orthorhombic YHfGe2N5 (Pnma) by DFT-r2SCAN => net moment 0.00 μB per atom